DFT results

At the DFT (LDA) level, K8Sn3SiO12 (Pm, No. 6) (remark: doubtful: the cell and its end members may not have kept one structure) shows an energy of mixing from K2SnO3 and K2SiO3 in the Pnma structure of 30.23 meV/atom.